Compound  Symmetry  Theory  Remark  Result
orthorhombic SrAu intermetallic  Cmcm, orthorhombic  r²SCAN  -  second-order elastic constant C44 23.2 GPa; second-order elastic constant C55 22.3 GPa; second-order elastic constant C66 18.4 GPa
rhombohedral Ta2PtAl3 intermetallic  R-3m, rhombohedral  r²SCAN  -  ΔEf -0.67 eV/atom
trigonal Zr2Ni6Ga intermetallic  P-3m1, trigonal  r²SCAN  -  mean Bader atomic volume of zirconium 13.4 Å³; mean Bader atomic volume of nickel 13.3 Å³; mean Bader atomic volume of gallium 13.2 Å³
tetragonal barium rhodium tin antimonide (BaRh2SnSb)  P4/nmm, tetragonal  r²SCAN  -  mean Bader atomic volume of barium 24.8 Å³; mean Bader atomic volume of rhodium 22.5 Å³; mean Bader atomic volume of tin 22.1 Å³; mean Bader atomic volume of antimony 24.2 Å³
rhombohedral ordered Cs0.5Li0.5HgCl3  R-3, rhombohedral  r2SCAN+rVV10  -  modulus of the lithium nuclear quadrupole coupling e²Qq/h 0.0084 MHz; maximum lithium nuclear quadrupole resonance (NQR) frequency 0.0042 MHz; zz component of the Cl electric-field-gradient tensor in its principal axis system -6.99 ×10²¹ V/m²; EFG asymmetry (Cl) 0.35; modulus of the chlorine nuclear quadrupole coupling e²Qq/h 13.8 MHz; maximum chlorine nuclear quadrupole resonance (NQR) frequency 7.05 MHz
monoclinic BaBi2 intermetallic  P2_1/m, monoclinic  r2SCAN+rVV10  -  worst-axis ρ0λ 274 ×10⁻¹⁶ Ω m²
tetragonal YMn2Ga5 intermetallic  I4/mmm, tetragonal  r²SCAN  metallic, and in good metals electrons carry most of the heat  bulk/shear modulus ratio 1.38; longitudinal wave velocity 4.89 km s⁻¹; vt 2.97 km s⁻¹; vm 3.28 km s⁻¹; ΘD 382 K; minimum lattice thermal conductivity κ_min 0.92 W m⁻¹ K⁻¹
Cs2CaGeCl6  Fm-3m  r2SCAN+rVV10 shifted to the HSE06 gap  -  direct-transition absorption onset at α = 10 × 10⁴ cm⁻¹ 4.92 eV; absorption coefficient at 589 nm from direct transitions 0.00 per μm; η_max of an ideal 0.5 μm thick solar cell (direct transitions only) 0.0 %
orthorhombic thallium cerium gold selenide (TlCeAuSe3)  Cmcm, orthorhombic  r2SCAN+rVV10  -  energy above hull (E_hull) 23 meV per atom; E_coh per atom 4.19 eV/atom; crystallographic density Dx 8.12 g cm⁻³; E_form (SOC) -1.060 eV/atom
monoclinic BiSc6As2S3  C2/m, monoclinic  r²SCAN  -  intensity reflection coefficient at 450 nm 37 %; intensity reflection coefficient at 550 nm 33 %; intensity reflection coefficient at 633 nm 33 %; intensity reflection coefficient at 650 nm 33 %
Zr2Ta  C2/m  r²SCAN  -  intensity reflection coefficient at 450 nm 52 %; intensity reflection coefficient at 550 nm 55 %; intensity reflection coefficient at 633 nm 58 %; intensity reflection coefficient at 650 nm 59 %
monoclinic potassium bismuth mercury sulfide (KBiHgS3)  P2_1/m, monoclinic  r2SCAN+rVV10  -  modulus of the bismuth nuclear quadrupole coupling e²Qq/h 303 MHz; maximum bismuth nuclear quadrupole resonance (NQR) frequency 50.5 MHz